DFT results

silicon diphosphide (SiP$_2$) (Pbam), 2D form, 3-layer-thick film | r2SCAN+D3(BJ) | electron affinity χ 4.22 eV
Li$_4$Ge$_4$Ta$_3$NbO$_{20}$ (Pm) | DFT (PBE) | enthalpy of formation -2.32 eV/atom
TaHgS2 (R-3m), (11-20) surface, 5.0 Å film | PET-MAD-S 1.6 (machine-learned potential) | surface formation energy 0.59 J/m^2
Hf3ZrTi2N6 (P-1), V substituting for Ti, 1 in 4 | DFT (r2SCAN) | lattice parameter a 3.159 Å | lattice parameter b 5.438 Å | cell parameter along the c axis 8.325 Å | mean distance between the dopant and its 6 nearest neighbours 2.218 Å | volume change per atom 0.065 %